Simulation summary

Within PBE0@PBE, a wurtzite GaAs(10-10) slab (space group P63mc) (10.5 Å slab) is found to have an electron affinity χ of 3.44 eV. When GaAs (F-43m) is measured, the electron affinity is 4.07 eV (p-type). Within TPSS, the (11-20) surface of Cd3Se2Te (space group P3m1) (8.8 Å film) is found to have an electron affinity χ of 4.03 eV. Within DFT (PBEsol), a GaAl3P3As(11-20) slab (space group R3m) (9.7 Å slab) is found to have an electron affinity χ of 4.66 eV. Within DFT (PBE), the (001) surface of GeSiO4 (space group P21/c) (9.4 Å film) is found to have an electron affinity χ of 4.48 eV. Within DFT (PBE), a Li2PdO2(010) slab (space group Immm) (5.7 Å slab) is found to have an electron affinity χ of 3.13 eV. Within DFT (PBE), the (10-10) surface of ScAlN2 (space group R-3m) (4.4 Å film) is found to have an electron affinity χ of 3.32 eV. Within DFT (PBE), a half-Heusler TiPtGe(110) slab (space group F-43m) (10.6 Å slab) is found to have an electron affinity χ of 4.22 eV. a Ga2NP(100) slab (space group Pmn21) (3.5 Å slab) was studied in PBE+D4, where its electron affinity χ equals 2.99 eV. Within revPBE, a tetragonal HfO2(100) slab (9.0 Å slab) is found to have an electron affinity χ of 1.62 eV. Experiment gives HfO2 (phase not stated) an electron affinity of 2.7 eV. Within PBEsol+D3(BJ), a Zn2SeTe(11-20) slab (space group P3m1) (4.2 Å slab) is found to have an electron affinity χ of 3.11 eV. Within DFT (PBE), a (111) film of Cs2GeCl6 (about 11 Å thick) is found to have an electron affinity χ of 4.23 eV. The (001) surface of rutile TiO2 (space group P42/mnm) (14.6 Å film) was studied in r2SCAN meta-GGA, where its electron affinity χ equals 3.67 eV. In the lab, TiO2 (rutile, P42/mnm) shows an electron affinity of 4 eV (single crystal, vacuum-reduced n-type, derived using Au work function 4.9 eV, Au Schottky barrier height). an InGaAlN3(001) slab (space group P21) (9.8 Å slab) was studied in DFT (PBE), where its electron affinity χ equals 4.30 eV. Within DFT-LDA, a wurtzite MgTe(10-10) slab (space group P63mc) (4.0 Å slab) is found to have an electron affinity χ of 3.31 eV. a MgZn2S2Se(100) slab (space group I-4m2) (6.0 Å slab) was studied in HSE06@PBE, where its electron affinity χ equals 3.33 eV. A 2D slab of BAs (space group P-6m2) (4 monolayers) was studied in HSE06@PBE (remark: doubtful), where its electron affinity χ equals 4.19 eV.